First-principles data

ωB97M-V/SMD//B3LYP-D4 with no outer waters predicts that the aqueous conversion of [Te(HO2)(OH)3] (seesaw, singlet, ligand bound by 1 O, protonated at O) to [Te(HO2)(OH)3(H2O)] (square pyramidal, singlet, ligand bound by 1 O, protonated at O) (balanced by liquid water; ligand, in any protonation state: peroxide) (remark: not checked against measurements) has a standard Gibbs energy change (ΔG°, 25 °C) of 10.2 kJ/mol.